{"formula": "gas-phase formation of Nb(OH)2F3 and HF from Nb(OH)F4 and H2O by protonolysis", "xc": "r2SCAN-D4//ωB97X-D3(BJ)", "remark": "the same calculation in ωB97M-V missed its lab check on activation energies; the saddle lies below the separated products", "enthalpy barrier at 298 K with respect to the free reactants on the singlet potential energy surface [kJ mol⁻¹]": -4.6}
{"formula": "gas-phase ligand exchange WH2Cp2 + Al(N(CH3)2)3 → WH(N(CH3)2)Cp2 + AlH(N(CH3)2)2", "xc": "ωB97M-V//ωB97X-D3(BJ)", "remark": "not checked against measurements", "enthalpy barrier at 298 K with respect to the free reactants on the singlet potential energy surface [kJ mol⁻¹]": 106.8}
{"formula": "the gas-phase oxidative addition Ru(PhEt) + HF → RuH(PhEt)F", "case": "PhEt: ethylbenzene", "xc": "PBE0-D3(BJ)//ωB97X-D3(BJ) (ωB97X-V for some structures)", "remark": "the same calculation in ωB97M-V missed its lab check on activation energies", "enthalpic barrier at 298 K from infinitely separated reactants along the triplet reaction path [kJ mol⁻¹]": 25.8}
{"formula": "the gas-phase abstraction Ir(Me-amd)(CO)2 + O → Ir(CH3NC(CH3)NCH2)(CO)2 + OH", "case": "Me-amd: N,N'-dimethylacetamidinate", "xc": "PW6B95-D3(BJ)//ωB97X-D3(BJ)", "remark": "the same calculation in ωB97M-V missed its lab check on activation energies", "enthalpic barrier at 298 K from infinitely separated reactants along the triplet reaction path [kJ mol⁻¹]": -57.9}
{"formula": "the gas-phase oxidative addition IrH(CO)3 + Si2H6 → IrH(SiH3)2(CO)3", "xc": "PW6B95-D3(BJ)//ωB97X-D3(BJ)", "remark": "the same calculation in ωB97M-V missed its lab check on activation energies", "enthalpy barrier at 298 K with respect to the free reactants on the singlet potential energy surface [kJ mol⁻¹]": 12.9}
{"formula": "the gas-phase protolysis MoOCl3 + HN(CH3)2 → MoO(N(CH3)2)Cl2 + HCl", "xc": "r2SCAN-D4//ωB97X-D3(BJ)", "remark": "the same calculation in ωB97M-V missed its lab check on activation energies", "enthalpy of activation at 298 K (doublet pathway, from separated reactants) [kJ mol⁻¹]": 4.5}
{"formula": "gas-phase formation of Sn(CH3CH2O)Cl3 and HCl from SnCl4 and CH3CH2OH by protonolysis", "xc": "CCSD(T)//ωB97X-D3(BJ)", "remark": "the same calculation in ωB97M-V missed its lab check on activation energies; the saddle lies below the separated products; its basis overbinds saddles with such heavy atoms, so the barrier is probably too low", "enthalpy barrier at 298 K with respect to the free reactants on the singlet potential energy surface [kJ mol⁻¹]": 39.0}
{"formula": "the gas-phase oxidative addition Ir(CH2CHCH2)(CO)3 + HI → IrH(CH2CHCH2)I(CO)3", "xc": "r2SCAN-D4//ωB97X-D3(BJ)", "remark": "the same calculation in ωB97M-V missed its lab check on activation energies; part of the path wasn't followed, so the barrier may be higher", "enthalpy barrier at 298 K with respect to the free reactants on the singlet potential energy surface [kJ mol⁻¹]": 27.1}
{"formula": "the gas-phase ligand exchange Co(tmeda)Cl2 + SiH2I2 → Co(tmeda)ClI + SiH2ClI", "case": "tmeda: tetramethylethylenediamine", "xc": "PW6B95-D3(BJ)//ωB97X-D3(BJ)", "remark": "not checked against measurements", "enthalpy of activation at 298 K relative to the separated reactants on the quartet path [kJ mol⁻¹]": 31.7}
{"formula": "gas-phase ligand exchange Cu(P(CH3)3)(acac) + BH3 → CuH(P(CH3)3) + BH2OC(CH3)(CHC(CH3)(O))", "case": "acac: acetylacetonate", "xc": "r2SCAN-D4//ωB97X-D3(BJ)", "remark": "not checked against measurements", "enthalpy barrier at 298 K with respect to the free reactants on the singlet potential energy surface [kJ mol⁻¹]": 18.5}
{"formula": "the gas-phase ligand exchange Ru(Me-amd)2(CO)2 + SiH(CH3)3 → RuH(Me-amd)(CO)2 + Si(CH3)3(N(C(CH3)(NCH3))(CH3))", "case": "Me-amd: N,N'-dimethylacetamidinate", "xc": "PW6B95-D3(BJ)//ωB97X-D3(BJ)", "remark": "not checked against measurements; part of the path wasn't followed, so the barrier may be higher", "enthalpy barrier at 298 K with respect to the free reactants on the singlet potential energy surface [kJ mol⁻¹]": 83.2}
{"formula": "Si(CH3)3(OCH3) + Al(CH3)3 → Si(CH3)4 + Al(CH3O)(CH3)2 (gas-phase ligand exchange)", "xc": "PW6B95-D3(BJ)//ωB97X-D3(BJ)", "remark": "not checked against measurements", "enthalpy barrier at 298 K with respect to the free reactants on the singlet potential energy surface [kJ mol⁻¹]": 41.1}
{"formula": "gas-phase protolysis Nb((CH3)3CN)(N(CH3)2)3 + (CH3)3CNH2 → Nb((CH3)3CNH)((CH3)3CN)(N(CH3)2)2 + HN(CH3)2", "xc": "ωB97M-V//ωB97X-D3(BJ)", "remark": "this method missed its lab check on activation energies", "enthalpy barrier at 298 K with respect to the free reactants on the singlet potential energy surface [kJ mol⁻¹]": 14.1}
{"formula": "IrCl3 + SiH3N(CH3)2 → Ir(N(CH3)2)Cl2 + SiH3Cl (ligand exchange, gas phase)", "xc": "ωB97M-V//ωB97X-D3(BJ)", "remark": "not checked against measurements; strong spin-orbit coupling is left out", "enthalpic barrier at 298 K from infinitely separated reactants along the triplet reaction path [kJ mol⁻¹]": -77.4}
{"formula": "the gas-phase protolysis TiF4 + PH3 → Ti(PH2)F3 + HF", "xc": "PBE0-D3(BJ)//ωB97X-D3(BJ)", "remark": "the same calculation in ωB97M-V missed its lab check on activation energies", "enthalpy barrier at 298 K with respect to the free reactants on the singlet potential energy surface [kJ mol⁻¹]": 146.5}
{"formula": "the gas-phase protolysis MoOF4 + H2O2 → MoO(OOH)F3 + HF", "xc": "ωB97M-V//ωB97X-D3(BJ)", "remark": "this method missed its lab check on activation energies", "enthalpy barrier at 298 K with respect to the free reactants on the singlet potential energy surface [kJ mol⁻¹]": 30.2}